Calculated properties

Compound & Symmetry & Case & Functional & Result \\
\hline
V$_{6}$WSn & No. 200 & - & PBEsol+DMFT & maximum dynamically screened moment of a d shell in the paramagnetic state 0.205 μB; instantaneous d-shell moment (maximum over sites) 1.895 μB; quasiparticle mass enhancement 1.272 \\
CoPd$_{3}$Ni$_{8}$ & No. 12 & - & PBEsol+DMFT & maximum dynamically screened moment of a d shell in the paramagnetic state 1.782 μB; instantaneous d-shell moment (maximum over sites) 1.950 μB \\
Fe8Co2GaSn & I4/mmm & - & PBEsol+DMFT & maximum dynamically screened moment of a d shell in the paramagnetic state 2.364 μB; instantaneous d-shell moment (maximum over sites) 2.658 μB \\
CaTiPt2Al & I-4m2 & - & PBEsol+DMFT & maximum dynamically screened moment of a d shell in the paramagnetic state 0.250 μB; instantaneous d-shell moment (maximum over sites) 1.616 μB; quasiparticle mass enhancement 1.116 \\
cubic perovskite BaMoO3 & Pm-3m & +1% uniaxial strain along [001], other dimensions held & PBEsol+DMFT & maximum dynamically screened moment of a d shell in the paramagnetic state 0.609 μB; instantaneous d-shell moment (maximum over sites) 1.811 μB; quasiparticle mass enhancement 1.622 \\
TaVSi$_{2}$As$_{2}$ & No. 99 & - & PBEsol+DMFT & maximum dynamically screened moment of a d shell in the paramagnetic state 0.120 μB; instantaneous d-shell moment (maximum over sites) 1.798 μB; quasiparticle mass enhancement 1.105 \\
Cr$_{6}$PdPtN$_{2}$ & No. 225 & +2.25% [001]/[110] shear strain & PBEsol+DMFT & maximum dynamically screened moment of a d shell in the paramagnetic state 1.037 μB; instantaneous d-shell moment (maximum over sites) 2.312 μB; quasiparticle mass enhancement 2.117 \\
Mo2InGaO8 & Imm2 & - & PBEsol+DMFT & maximum dynamically screened moment of a d shell in the paramagnetic state 1.375 μB; instantaneous d-shell moment (maximum over sites) 1.963 μB \\
CoPt$_{3}$ & No. 221 & - & PBEsol+DMFT & maximum dynamically screened moment of a d shell in the paramagnetic state 1.764 μB; instantaneous d-shell moment (maximum over sites) 1.980 μB \\
Sc$_{2}$TiIn$_{3}$ & No. 123 & - & PBEsol+DMFT & maximum dynamically screened moment of a d shell in the paramagnetic state 0.506 μB; instantaneous d-shell moment (maximum over sites) 1.707 μB; quasiparticle mass enhancement 1.157 \\
layered LiMoO$_{2}$ & No. 166 & at 2 GPa & PBEsol+DMFT & maximum dynamically screened moment of a d shell in the paramagnetic state 0.127 μB; instantaneous d-shell moment (maximum over sites) 1.620 μB; quasiparticle mass enhancement 1.154 \\
YNi$_{2}$ & No. 227 & - & PBEsol+DMFT & maximum dynamically screened moment of a d shell in the paramagnetic state 0.039 μB; instantaneous d-shell moment (maximum over sites) 1.020 μB; quasiparticle mass enhancement 1.237 \\